(111) cleavage with Cd replacing Cu atoms at the fracture plane in copper (#225) (Cd areal density 4.52 nm⁻², i.e. 1 per 4 in-plane primitive cells, uncharged cell, interlayer spacing 2.06 Å at the cut) was studied in PBEsol on rescaled r2SCAN geometries (remark: not checked against measurements), where its relaxed work of separation W_sep (both surfaces combined) equals 2.54 J m-2.

Cleavage fracture along a (111) sheet of H_i defects in aluminium (#225) (H areal density 1.61 nm⁻², i.e. 1 per 9 in-plane primitive cells, uncharged cell, interlayer spacing 2.30 Å at the cut) was studied in r2SCAN+rVV10 on r2SCAN geometries (remark: not checked against measurements), where its relaxed work of separation W_sep (both surfaces combined) equals 2.04 J m-2.

Within RPBE on rescaled PBEsol geometries, (0001) cleavage with S replacing Co atoms at the fracture plane in cobalt metal (#194) (S areal density 4.78 nm⁻², i.e. 1 per 4 in-plane primitive cells, uncharged cell, interlayer spacing 1.98 Å at the cut) (remark: not checked against measurements) is found to have a relaxed work of separation W_sep (both surfaces combined) of 2.34 J m-2.

Within r2SCAN meta-GGA, (0001) cleavage with Cu replacing Ru atoms at the fracture plane in elemental ruthenium (#194) (Cu areal density 3.95 nm⁻², i.e. 1 per 4 in-plane primitive cells, uncharged cell, interlayer spacing 2.13 Å at the cut) (remark: not checked against measurements) is found to have a relaxed work of separation W_sep (both surfaces combined) of 5.11 J m-2.